DFT results

F-terminated Si(100)-(2×1) (one F per dimer atom), C atom (in C5H2F6O2; bonded to 3 F and C; C-F 1.33 to 1.36 Å, C-C 1.54 Å) of reacted hexafluoroacetylacetone (enol) (inserted into a surface Si-Si bond), 0.85 nm⁻² coverage; r2SCAN on r2SCAN+rVV10 geometries (remark: other products may be lower); initial-state Bader charge of C (no core hole): 1.85 e; Bader charge of C with the core hole (hole charge included): 0.89 e; adsorbate Bader electron gain in the core-hole state (overstates charge transfer): 0.22
OH-terminated m-HfO2(-111) (terminal OH: 2.3 nm⁻², bridging OH: 2.3 nm⁻²), C atom (in C4H12NSi; bonded to 2 H, N and C; one of 2 alike) of the adsorbed product of the step O-H* + SiH2(NEt2)2 → O-SiH2(NEt2)* + HNEt2, 0.76 nm⁻² coverage; r2SCAN on r2SCAN+rVV10 geometries (remark: the product may have lower forms); initial-state Bader charge of C (no core hole): 0.28 e; Bader charge of C with the core hole (hole charge included): -0.80 e; adsorbate Bader electron gain in the core-hole state (overstates charge transfer): 0.13; highest minus lowest initial-state C 1s core-level shift (CLS) among like atoms: 0.08 eV
amorphous InGaZnO4 with 6.9 OH per nm², C atom (in C3H10NOSn; bonded to 3 H and Sn) of the adsorbed product of the step O-SnMe(NMe2)2* + H2O → O-SnMe(NMe2)(OH)* + HNMe2 (earlier: SnMe(NMe2)3 binds at O-H and loses NMe2 as HNMe2), coverage 0.86 per nm²; r2SCAN on r2SCAN+rVV10 geometries (remark: one small patch, and a learned potential made the glass; the surface is metastable, as it has a lower form; the product may have lower forms); initial-state Bader charge of C (no core hole): -0.45 e; Bader charge of C with the core hole (hole charge included): -1.22 e; adsorbate Bader electron gain in the core-hole state (overstates charge transfer): 0.25
(2×1)-reconstructed Ge(100) surface with one Ge–OH and one Ge–H per dimer, all Ge–OH on the same side of the row, C atom (in C2H6In; bonded to 3 H and In; one of 2 alike) of reacted InMe3 (split into C2H6In (on O) and CH3 (on Ge)), 0.78 nm⁻² coverage; r2SCAN on r2SCAN+rVV10 geometries (remark: other products may be lower); initial-state Bader charge of C (no core hole): -0.31 e; Bader charge of C with the core hole (hole charge included): -1.21 e; adsorbate Bader electron gain in the core-hole state (overstates charge transfer): 0.16; highest minus lowest initial-state C 1s core-level shift (CLS) among like atoms: 0.17 eV
hydroxylated (-111) face of monoclinic-phase ZrO2 bearing 4.5 bridging OH groups per square nanometer, C atom (bonded to 2 H and 2 C; one of 4 alike) of intact adsorbed HexSH, 0.75 nm⁻² coverage; r2SCAN on r2SCAN+rVV10 geometries (remark: at best metastable, as a reacted form is lower); initial-state Bader charge of C (no core hole): 0.07 e; Bader charge of C with the core hole (hole charge included): -1.07 e; adsorbate Bader electron gain in the core-hole state (overstates charge transfer): 0.08; highest minus lowest initial-state C 1s core-level shift (CLS) among like atoms: 0.48 eV
4H-SiC (space group P63mc), O-Be pair (O_C–Be_Si), 4H polytype, 0 charge state, C site with 4 Si neighbors at 1.88–1.90 Å and Si site with 4 C neighbors at 1.88–1.89 Å; DFT (r2SCAN); Bader charge of one C atom 2.3 Å from the defect center: -2.78 e; ⟨q_Bader⟩ over 2 C atoms at 2.4 Å from the defect centre: -2.78 e; ⟨q_Bader⟩ over 3 Si atoms at 2.5 Å from the defect centre: 2.79 e; Bader charge of one C atom 3.2 Å from the defect center: -2.72 e; ⟨q_Bader⟩ over 2 C atoms at 3.7 Å from the defect centre: -2.74 e; ⟨q_Bader⟩ over 3 Si atoms at 3.8 Å from the defect centre: 2.73 e
bare β-Ga2O3(010), C atom (bonded to H, 2 C and Hf) of intact adsorbed HfCp(NMe2)3, coverage 0.73 per nm²; r2SCAN on r2SCAN+rVV10 geometries (remark: the surface is metastable, as it has a lower form; partly dissociated, with a bond stretched by over 18%; a bond of the surface opens); initial-state Bader charge of C (no core hole): -0.43 e; Bader charge of C with the core hole (hole charge included): -1.32 e; adsorbate Bader electron gain in the core-hole state (overstates charge transfer): 0.23
α-cristobalite SiO2(101) with 4.9 single silanols per nm², C atom (in C9H21O3Ti; bonded to H, O and 2 C; one of 3 alike) of the adsorbed product of the step O-SiMe3* + Ti(OiPr)4 → O-Ti(OiPr)3* + SiMe3(OiPr) (earlier: SiMe3(NMe2) binds at O-H and loses NMe2 as HNMe2), coverage 0.61 per nm²; r2SCAN on r2SCAN+rVV10 geometries (remark: the product may have lower forms); initial-state Bader charge of C (no core hole): 0.52 e; Bader charge of C with the core hole (hole charge included): -0.55 e; adsorbate Bader electron gain in the core-hole state (overstates charge transfer): 0.10; highest minus lowest initial-state C 1s core-level shift (CLS) among like atoms: 0.06 eV
clean (10-10)-oriented GaN surface, C atom (bonded to H, 2 C and Mg; one of 4 alike) of intact adsorbed MgCp2, 1.01 nm⁻² coverage; r2SCAN on r2SCAN+rVV10 geometries (remark: partly dissociated, with a bond stretched by over 18%); initial-state Bader charge of C (no core hole): -0.24 e; Bader charge of C with the core hole (hole charge included): -1.32 e; adsorbate Bader electron gain in the core-hole state (overstates charge transfer): 0.27; highest minus lowest initial-state C 1s core-level shift (CLS) among like atoms: 0.17 eV
bare (100) face of diamond, reconstructed 2×1 with symmetric dimers, surface C atom (bonded to 3 C, and to Mo of the adsorbate; level with the adsorbate-free surface's top heavy atom; one of 2 alike) beside intact adsorbed MoO2Cl2, 0.99 nm⁻² coverage; r2SCAN on r2SCAN+rVV10 geometries (remark: partly dissociated, with a bond stretched by over 18%); initial-state Bader charge of C (no core hole): -0.21 e; Bader charge of C with the core hole (hole charge included): -1.06 e; highest minus lowest initial-state C 1s core-level shift (CLS) among like atoms: 0.24 eV
bare Co(0001), C atom (bonded to 3 H and C) of intact adsorbed EtI, coverage 1.19 per nm²; r2SCAN on r2SCAN+rVV10 geometries (remark: at best metastable, as a reacted form is lower); initial-state Bader charge of C (no core hole): 0.03 e
bare W(110) surface, C atom (bonded to H and 2 C, and to 2 W of the surface) of intact adsorbed Mo(C6H6)2, 0.88 nm⁻² coverage; r2SCAN on r2SCAN+rVV10 geometries (remark: partly dissociated, with a bond stretched by over 18%); initial-state Bader charge of C (no core hole): -0.35 e; Bader charge of C with the core hole (hole charge included): -1.20 e; adsorbate Bader electron gain in the core-hole state (overstates charge transfer): 0.88
bare anatase TiO2(101), C atom (bonded to H and 2 C) of intact adsorbed pyrrole, coverage 0.86 per nm²; r2SCAN on r2SCAN+rVV10 geometries; initial-state Bader charge of C (no core hole): -0.10 e; Bader charge of C with the core hole (hole charge included): -1.22 e; adsorbate Bader electron gain in the core-hole state (overstates charge transfer): 0.12
hydroxylated hexagonal La2O3(0001), with 10.0 OH per nm², C atom (in C9H24HfN3; bonded to 3 H and C; one of 3 alike) of the adsorbed product of the step O-H* + Hf(NEtMe)4 → O-Hf(NEtMe)3* + HNEtMe, coverage 0.83 per nm²; r2SCAN on r2SCAN+rVV10 geometries (remark: one of several forms of this termination; the surface is metastable, as it has a lower form; the product may have lower forms; a little less sure, as it converged slowly); Bader charge of C with the core hole (hole charge included): -1.07 e; adsorbate Bader electron gain in the core-hole state (overstates charge transfer): 0.13
bare Pt(111), C atom (in C9H15Pt; bonded to 3 H and Pt; 5.8 Å above the adsorbate-free surface's top heavy atom; one of 2 alike) of the adsorbed product of the step Pt(MeCp)Me3 → C9H15Pt* + H* (Pt(MeCp)Me3 dissociates at a C-H bond of the ring's methyl), coverage 0.94 per nm²; r2SCAN on r2SCAN+rVV10 geometries (remark: the program warned about the relaxation's electronic state; the product may have lower forms; a charge-transfer final state, so the main line may lie higher); Bader charge of C with the core hole (hole charge included): -1.05 e; adsorbate Bader electron gain in the core-hole state (overstates charge transfer): 0.84
hydroxylated α-Al2O3(0001), with 15.3 bridging OH per nm², C atom (in a molecule with no bond to the surface; bonded to 4 C; C-C 1.51 to 1.54 Å) of intact adsorbed 2,2,6,6-tetramethyl-3,5-heptanedione (enol), coverage 0.73 per nm²; r2SCAN on r2SCAN+rVV10 geometries; initial-state Bader charge of C (no core hole): 0.12 e; Bader charge of C with the core hole (hole charge included): -1.00 e; adsorbate Bader electron gain in the core-hole state (overstates charge transfer): 0.06
bare Cu(111) surface, C atom (bonded to 3 H and Si; one of 2 alike) of intact adsorbed SiH2Me2, 1.14 nm⁻² coverage; r2SCAN on r2SCAN+rVV10 geometries; initial-state Bader charge of C (no core hole): -0.74 e; Bader charge of C with the core hole (hole charge included): -1.39 e; adsorbate Bader electron gain in the core-hole state (overstates charge transfer): 0.55
bare θ-TaN(0001), ending in Ta, C atom (in C5HF6O2; bonded to O and 2 C, and to Ta of the surface; one of 2 alike) of reacted hexafluoroacetylacetone (enol) (split into C5HF6O2 (on Ta) and H (on Ta)), 1.12 nm⁻² coverage; r2SCAN on r2SCAN+rVV10 geometries (remark: the surface is metastable, as it has a lower form; other products may be lower); initial-state Bader charge of C (no core hole): 0.19 e; Bader charge of C with the core hole (hole charge included): -0.64 e; adsorbate Bader electron gain in the core-hole state (overstates charge transfer): 0.77
β-Si3N4(10-10) termination carrying 4.5 NH2 + 4.5 NH per nm², C atom (in C5H7O2, which has no bond to the surface; bonded to H and 2 C) of reacted acetylacetone (enol) (split into C5H7O2 (with no bond to the surface) and H (on N)), 0.76 nm⁻² coverage; r2SCAN on r2SCAN+rVV10 geometries (remark: other products may be lower); initial-state Bader charge of C (no core hole): 0.01 e; Bader charge of C with the core hole (hole charge included): -1.24 e; adsorbate Bader electron gain in the core-hole state (overstates charge transfer): 0.11